First-principles data

HSE06 predicts that RbCdInI5Br (P1) has an excess enthalpy over a mechanical mixture of P312 RbCdInBr6 and P312 RbCdInI6 of 0.108 meV per atom.
PBEsol predicts that RbCdInIBr5 (P1) (remark: doubtful: the cell and its end members may not have kept one structure) has an excess enthalpy over a mechanical mixture of P312 RbCdInBr6 and P312 RbCdInI6 of -2.385 meV per atom.